CuAl2 (I4/mcm), Sb on Cu's site, rich limits set by the pure elements or spontaneous vacancies, ignoring other compounds / RPBE on r2SCAN geometries (remark: not checked against measurements) / solution energy of Sb under Cu-rich conditions, relative to bulk Sb: 2.09 eV / solution energy of Sb under Al-rich conditions, relative to bulk Sb: 1.63 eV
H<sub>3</sub>PO<sub>4</sub>-facilitated splitting of the Si–N linkage of Si(OH)<sub>3</sub>-NHSi(NH<sub>2</sub>)<sub>3</sub> (a molecular model of silicon nitride) by water in aqueous media, 3 further explicit waters, etchant at 1 mol/L, an alternative to the lowest path found, associative path / ωB97M-V/SMD//B3LYP-D4 (remark: this method missed its lab check; ωB97M-V's Si-N barriers are far below those from measured etch rates) / Gibbs energy of activation at 25 °C taken as the largest increase from the reactants or any preceding minimum: 70.2 kJ/mol
wurtzite gallium(III) nitride, complex of manganese substituting for gallium and tin substituting for gallium, charge +1, spin 2, about C1 symmetry, nucleus: Ga with 4 N at 1.94 to 1.96 Å, 3.16 Å from the atom with the most spin / DFT-HSE06 (remark: the isotropic part lacks core polarization) / Fermi contact term for ⁶⁹Ga: 16.5 MHz / ⁶⁹Ga anisotropic hyperfine parameter b (A∥ = a + 2b): 1.19 MHz
gas-phase ligand exchange Pt(acac)2 + Al(CH3)2Cl → Pt(acac)Cl + Al(acac)(CH3)2, acac: acetylacetonate / ωB97M-V//ωB97X-D3(BJ) / Eckart tunneling correction factor for the highest transition state at 100 °C: 1 / Eckart tunneling correction factor for the highest transition state at 200 °C: 1 / Eckart tunneling correction factor for the highest transition state at 300 °C: 1 / Eckart tunneling correction factor for the highest transition state at 400 °C: 1
gas-phase protolysis Ir(acac)(cod) + (CH3)2NNH2 → Ir(CH3N(CH3)NH)(cod) + Hacac, Hacac: acetylacetone (enol), acac: acetylacetonate, cod: 1,5-cyclooctadiene / transition-state theory with Eckart tunneling on r2SCAN-D4//ωB97X-D3(BJ) (remark: the same calculation in ωB97M-V missed its lab check on rates) / log₁₀ of the rate coefficient in cm³ molecule⁻¹ s⁻¹ at 100 °C in the high-pressure limit: -24.5 / log₁₀ of the rate coefficient in cm³ molecule⁻¹ s⁻¹ at 200 °C in the high-pressure limit: -22.7 / log₁₀ of the rate coefficient in cm³ molecule⁻¹ s⁻¹ at 300 °C in the high-pressure limit: -21.5 / log₁₀ of the rate coefficient in cm³ molecule⁻¹ s⁻¹ at 400 °C in the high-pressure limit: -20.6
the gas-phase abstraction Al(C2H5)3 + Br → Al(C2H4)(C2H5)2 + HBr / r2SCAN-D4//ωB97X-D3(BJ) / Δ<sub>r</sub>H(298 K): -25.2 kJ/mol
cubic copper (No. 225), cleavage fracture on a (100) plane decorated with Se_Cu substitutional defects, 3.92 Se per nm² or 1 per 4 primitive cells of the plane, neutral cell, cut between atomic planes 1.79 Å apart / DFT-r2SCAN (remark: not checked against measurements) / change in unrelaxed cleavage energy per Se atom with respect to the pristine crystal: -1.58 eV / theoretical cohesive strength for rigid-block separation: 16.5 GPa / relative change in peak traction with respect to the pure crystal: -30.0 %
amorphous In-Ga-Zn-O (In:Ga:Zn = 2:1:2), O atom (bonded to 3 In and 1 Ga; 2.98 Å from the defect) at interstitial H (charge -1; as H on metal; nearest metals Zn at 1.6 Å, Ga at 1.8 Å, In at 2.8 Å, In at 3.1 Å and In at 3.3 Å) / DFT-r2SCAN (remark: such values missed their lab check; a learned potential made the glass; usually not the lowest form at this charge) / electric quadrupole coupling constant C_Q of the O-17 nucleus: 4.29 MHz / EFG asymmetry parameter η: 0.23
zinc-blende Ge<sub>0.5</sub>Si<sub>0.5</sub>, tungsten substituting for germanium, ordered model, charge -2, no free-carrier scattering, 1e20 defects/cm³, 300 K, relaxation-time approximation / r2SCAN + T-matrix and Boltzmann transport (remark: this method missed its lab check on dopants that give free carriers; the real, disordered material conducts heat much less well) / frequency below which phonons contribute 50% of κ<sub>L</sub>: 1.4 THz / cutoff phonon mean free path for 50% accumulation of κ<sub>lat</sub>: 550 nm
amorphous indium-gallium oxide (2:1 In:Ga), O atom (bonded to 2 In and 1 Ga; 2.70 Å from the defect) at an O vacancy (charge 0; the missing O was bonded to 3 In; nearest metals In at 1.7 Å, In at 2.0 Å, In at 2.2 Å, In at 3.2 Å and In at 3.3 Å) / HSE06 on r2SCAN geometries (remark: such values missed their lab check; a learned potential made the glass) / electric quadrupole coupling constant C_Q of the O-17 nucleus: 5.81 MHz
shorted capacitor of polar (Pca21) Hf0.5Zr0.5O2 (001) on Ti-ended TiN(111) and under Ir(111), 8 cation planes thick, ordered alloy, rock-salt TiN and fcc Ir strained to fit the film, abrupt single-domain model, polarization counted from cubic fluorite, polarized away from the top interface / r2SCAN+rVV10 (remark: not checked against measurements; the top electrode is strained by up to 6.9%; the film became distorted at an interface) / out-of-plane polarization at the film center normalized to the bulk value: 65 %
amorphous In-Ga-Zn-O (In:Ga:Zn = 3:2:1), O atom (bonded to 2 In, 1 Ga and 1 Zn; 2.46 Å from the defect) at an O vacancy with two H 2.1 and 4.1 Å away (charge +2; as one H on metal and a hydroxyl; the missing O was bonded to 1 In and 2 Ga; the metals nearest to the vacant site are Ga at 2.4 Å, In at 2.5 Å, Ga at 2.6 Å, In at 3.2 Å and In at 3.3 Å) / DFT-r2SCAN (remark: such values missed their lab check; a learned potential made the glass) / electric quadrupole coupling constant C_Q of the O-17 nucleus: -3.86 MHz / EFG asymmetry parameter η: 0.69